First-principles data

According to HSE06, the (110) surface of MgC2 [P42/mnm] (13.9 Å film) has a computed direct band gap of 3.626 eV. At the HSE06 level, the (010) surface of Ag2SnSe3 [Imm2] (6.3 Å film) shows a computed direct band gap of 0.924 eV. According to HSE06, the intermetallic Ba$_{2}$MgBi$_{2}$(100) surface [Cmc2$_{1}$, no. 36] (t$_{film}$ = 5.0 Å) has a computed direct band gap of 1.383 eV. At the HSE06 level, a thin film exposing the (010) face of ordered Mg$_{0.5}$Cd$_{0.5}$S (thickness of about 13 Å, with substitution of the outermost Mg by Sn) shows a computed direct band gap of 2.257 eV. According to TM, MgHg$_{2}$Te$_{3}$ (magnesium mercury telluride) [Cmc2$_{1}$, no. 36] has a computed direct band gap of 0.584 eV. According to HSE06, the Al$_{2}$GaN$_{2}$P(11$\bar{2}$0) surface [P3m1, no. 156] (t$_{film}$ = 5.0 Å) has a computed direct band gap of 1.824 eV. According to HISS, the Ba$_{4}$N$_{2}$HBr(11$\bar{2}$0) surface [R$\bar{3}$m, no. 166] (t$_{film}$ = 4.0 Å) has a computed direct band gap of 1.838 eV. At the LDA level, Sb$_{6}$S$_{4}$Te$_{5}$ [C2/m, no. 12] shows a computed direct band gap of 0.390 eV. According to HISS, the (010) face of Ti$_{3}$Pt$_{2}$NiSi$_{3}$ (titanium platinum nickel silicide) [Imm2, no. 44] (t$_{film}$ = 12.2 Å) has a computed direct band gap of 0.785 eV. At the HSE12 level, the intermetallic MgTiIrAl(110) surface [F$\bar{4}$3m, no. 216] (t$_{film}$ = 4.4 Å) shows a computed direct band gap of 0.677 eV. According to PBEsol, the (010) face of LaInO$_{3}$ (lanthanum indium oxide) [P2$_{1}$/m, no. 11] (t$_{film}$ = 4.1 Å) has a computed direct band gap of 2.778 eV. At the GW (G0W0@r²SCAN) level, the (11-20) surface of YAlCO [P63mc] (6.9 Å film) shows a computed direct band gap of 2.839 eV.